DFT results

## monoclinic C2O2Cl4 [P2_1/c]
HSE results
calculated lowest direct bandgap: 6.33 eV
calculated band gap with SOC: 6.33 eV